First-principles data

- Al-doped rutile TiO$_{2}$ with 1 Al replacing Ti and 1 interstitial H per 8 formula units, (110) layer lattice-matched by strain to SnO$_{2}$, lowest in energy of the arrangements tried, space group P1, parent rutile cell axes with a ≤ b: DFT (PBEsol) (remark: not checked against measurements; undoped rutile TiO2 comes out much too soft; includes local shifts around the defects) average a-axis polar displacement of titanium atoms 0.061 Å, average polar displacement of Ti along b 0.048 Å, mean Ti polar displacement ⟨u$_{c}$⟩ 0.100 Å
- (Al, Ta) co-doped rutile TiO$_{2}$ with 1 Al and 1 Ta on Ti sites in 8 formula units, film orientation: (001), biaxial strain: -2%, space group: Cm, configuration: lowest in energy found, axes: ideal rutile cell with a ≤ b: DFT-LDA (remark: not checked against measurements; undoped rutile TiO2 comes out much too soft; includes local shifts around the defects) average a-axis polar displacement of titanium atoms 0.010 Å, average polar displacement of Ti along b 0.010 Å, mean Ti polar displacement ⟨u$_{c}$⟩ 0.032 Å